Simulation summary

PW91 run on lanthanum yttrium scandium oxide LaY2ScO6 (R3) (remark: doubtful: it includes the strain energy of another functional's geometry) finished: mixing energy relative to Y3ScO6 and La3ScO6 in the R3 structure = -7.059 meV atom⁻¹